Computed values

free pair of neutral potassium and iridium atoms, lowest electronic state found, classical scattering by the repulsive part of the potential, Ir striking K at rest, by laboratory energy by scalar-relativistic r²SCAN (remark: not checked against measurements) => nuclear stopping cross section (at 592 eV) 688 eV Å², nuclear stopping cross section (at 1775 eV) 1320 eV Å², nuclear stopping cross section (at 5916 eV) 2460 eV Å², nuclear stopping cross section (at 17749 eV) 3850 eV Å²
β-Si3N4, P-for-Si substitution (PSi), charge +1, Cs symmetry, atom: the defect's P, with 4 N as neighbours by DFT-r2SCAN => on-site force constant (stiffest axis, with all other atoms held) 46.8 eV/Å², on-site force constant (middle axis, with all other atoms held) 45.4 eV/Å², on-site force constant (softest axis, with all other atoms held) 41.6 eV/Å²
adsorbed Nb(CH3O)5 on Si-terminated NbSi2(10-12) by detailed balance with unit sticking on optB88-vdW//rev-vdW-DF2 (remark: the same calculation in rev-vdW-DF2 missed its lab check on binding energies) => log10 of the desorption rate constant in s⁻¹ (200 °C) -3.0, log10 of the desorption rate constant in s⁻¹ (300 °C) 1.4, log10 of the desorption rate constant in s⁻¹ (400 °C) 4.5
Si2 adsorbed on Si-terminated tetragonal MoSi2(112) by rev-vdW-DF2 (remark: the surface itself rearranges) => shortest bond from adsorbate Si to surface Si 2.32 Å, shortest bond from adsorbate Si to surface Mo 2.75 Å, Si-Si bond length within the adsorbate 2.41 Å
conversion of adsorbed RhCl(CO)2 and adsorbed aluminum into adsorbed Rh(CO)2 and adsorbed AlCl on Rh(211) by harmonic transition-state theory on RPBE//rev-vdW-DF2 (remark: a lower path, on which other bonds change too, may exist) => log10 of the forward rate constant in s⁻¹ (200 °C, per site at unit coverages) 11.3, log10 of the forward rate constant in s⁻¹ (300 °C, per site at unit coverages) 11.6, log10 of the forward rate constant in s⁻¹ (400 °C, per site at unit coverages) 11.8, log10 of the backward rate constant in s⁻¹ (300 °C, per site at unit coverages) 3.9
β-ZrF4(100) plus one ZrF4 formula unit, reaction Zr(Me2amd)* + 3 F* → ZrF3(Me2amd)(g) (Me2amd = N,N'-dimethylacetamidinate) at the added Zr atom (originally bonded to 6 F), 1.54 nm² cell by HSE06-D3(BJ)//r²SCAN+rVV10 (remark: not checked against measurements) => desorption energy of the etch product 2.42 eV
Al(C2H5)2* fragmentation step giving Al(C2H5)* + C2H5* on a RhAl(110) slab with an Al/Rh mixed termination by RPBE//rev-vdW-DF2 => activation barrier from the adsorbed reactant 0.22 eV
CHCCHCCF2(a) → CCCHCCF2(a) + H(a) on the Al-terminated (001) face of θ-CuAl2 by RPBE//rev-vdW-DF2 (remark: not checked against measurements) => reaction energy (each species adsorbed separately) 0.89 eV
gas-phase electron-impact dissociative ionization Bi(OH)2 + e⁻ → OH⁺ + Bi(OH) + 2e⁻ by B2GP-PLYP-D3(BJ)//ωB97X-D3(BJ) (remark: not checked against measurements) => thermochemical threshold energy at 0 K 15.65 eV
a shorted capacitor of tetragonal (P4mm) PbTiO3 (001) between Pt(001) electrodes, 9 cation planes thick, ending in TiO2, fcc Pt strained to fit the film, abrupt single-domain model by RPBE on r²SCAN+rVV10 geometries (remark: the same calculation in r2SCAN+rVV10 missed its lab check; the film is so thin that its interfaces distort its middle; a band edge is near the Fermi level in r2SCAN+rVV10, so carriers may spill into the film; includes any change in the interface's bonding) => change in the electron barrier on polarization switching (pointing away from the electrode minus toward it) 0.61 eV
gaseous CH2C≡CH, name: propargyl radical by ωB97M-V//ωB97X-D3(BJ) => C 2p share of the orbital emptied by vertical ionization 99 %, root-mean-square radius of the orbital emptied by vertical ionization 1.7 Å
a-In–Ga–Zn–O with cation ratio In:Ga:Zn = 2:1:1, O atom (bonded to 2 Ga and 2 Zn; 3.32 Å from the defect) at interstitial H (charge -1; as H on metal; nearest metals Ga at 1.7 Å, Ga at 1.7 Å, Ga at 2.8 Å, Ga at 3.1 Å and Zn at 3.3 Å) by DFT-r2SCAN (remark: such values missed their lab check; a learned potential made the glass; usually not the lowest form at this charge) => quadrupole coupling C_Q of ¹⁷O -3.18 MHz, field-gradient asymmetry η 0.63